Computed values

Calculations on amorphous indium gallium oxide (1:2 In:Ga) with one O replaced by F (oxygen position formerly bound to one gallium (1.82 Å) and two indium atoms (2.10, 2.21 Å)) with HISS (remark: a learned potential made the glass; not checked against measurements; one site in one model) yield an O vacancy filling energy relative to ½F2 (q = 0 empty, q = +1 filled, EF at the CBM, negative if exothermic) of -4.17 eV and an O vacancy filling energy relative to ½F2 (q = +2 empty, q = +1 filled, EF at the CBM, negative if exothermic) of -5.49 eV.

Calculations on N on O's site in amorphous In-Ga-Zn oxide (In:Ga:Zn = 3:1:1) (at an O site originally bonded to In at 2.06 Å, In at 2.06 Å, In at 2.17 Å) with DD-PBE0 (remark: a learned potential made the glass; not checked against measurements, and a related check on crystals missed; one site in one model) yield an O vacancy filling energy relative to ½N2 (q = 0 empty, q = -1 filled, EF at the CBM, negative if exothermic) of 0.93 eV and an O vacancy filling energy relative to ½N2 (q = +2 empty, q = -1 filled, EF at the CBM, negative if exothermic) of -0.29 eV.

With HISS, we obtain for N on O's site in amorphous InGaZnO4 (cooled at 270 K/ps) (at an O site originally bonded to Ga at 1.88 Å, In at 2.08 Å, Zn at 2.28 Å, In at 2.36 Å) (remark: a learned potential made the glass; not checked against measurements, and a related check on crystals missed; one site in one model) an O vacancy filling energy relative to ½N2 (q = 0 empty, q = -1 filled, EF at the CBM, negative if exothermic) of -0.17 eV and an O vacancy filling energy relative to ½N2 (q = +2 empty, q = -1 filled, EF at the CBM, negative if exothermic) of -1.20 eV.

With HSE06 (relaxed in HSE06), we obtain for one F atom replacing one O atom in a-In2O3 (on the site of a host O formerly bound to In (2.17 Å), In (2.18 Å), In (2.29 Å) and In (2.37 Å)) (remark: a learned potential made the glass; not checked against measurements; one site in one model) an O vacancy filling energy relative to ½F2 (q = +2 empty, q = +1 filled, EF at the CBM, negative if exothermic) of -3.53 eV.

With DD-PBE0, we obtain for one Cl atom replacing one O atom in amorphous In-Ga-Zn oxide (In:Ga:Zn atomic ratio 1:3:6) (O site, d(O–In) = 2.12, 2.29, 2.41 Å and d(O–Zn) = 2.15 Å in the defect-free structure) (remark: a learned potential made the glass; not checked against measurements; one site in one model; includes a lasting rearrangement of the glass) an O vacancy filling energy relative to ½Cl2 (q = 0 empty, q = +1 filled, EF at the CBM, negative if exothermic) of -2.12 eV and an O vacancy filling energy relative to ½Cl2 (q = +2 empty, q = +1 filled, EF at the CBM, negative if exothermic) of -2.96 eV.

Calculations on one Cl atom replacing one O atom in amorphous In-Ga-Zn oxide (In:Ga:Zn atomic ratio 1:3:2) (original O-site coordination: 1 Ga + 3 Zn at 1.89, 1.99, 1.99 and 2.00 Å, respectively) with DFT (r2SCAN) (remark: a learned potential made the glass; not checked against measurements; one site in one model; includes a lasting rearrangement of the glass) yield an O vacancy filling energy relative to ½Cl2 (q = 0 empty, q = +1 filled, EF at the CBM, negative if exothermic) of -2.40 eV and an O vacancy filling energy relative to ½Cl2 (q = +2 empty, q = +1 filled, EF at the CBM, negative if exothermic) of -1.44 eV.

Calculations on amorphous indium gallium oxide (1:5 In:Ga) with one O replaced by F (at the oxygen site whose three bonds to gallium measured 1.85, 1.85 and 1.89 Å before defect formation) with DD-PBE0 (remark: a learned potential made the glass; not checked against measurements; one site in one model) yield an O vacancy filling energy relative to ½F2 (q = 0 empty, q = +1 filled, EF at the CBM, negative if exothermic) of -3.65 eV and an O vacancy filling energy relative to ½F2 (q = +2 empty, q = +1 filled, EF at the CBM, negative if exothermic) of -5.35 eV.

Calculations on amorphous gallium zinc oxide (1:5 Ga:Zn) with one O replaced by Cl (on the site of a host O formerly bound to Zn (1.96 Å), Zn (2.00 Å), Zn (2.02 Å) and Zn (2.03 Å)) with DFT (r2SCAN) (remark: a learned potential made the glass; not checked against measurements; one site in one model) yield an O vacancy filling energy relative to ½Cl2 (q = 0 empty, q = +1 filled, EF at the CBM, negative if exothermic) of -2.61 eV and an O vacancy filling energy relative to ½Cl2 (q = +2 empty, q = +1 filled, EF at the CBM, negative if exothermic) of -3.31 eV.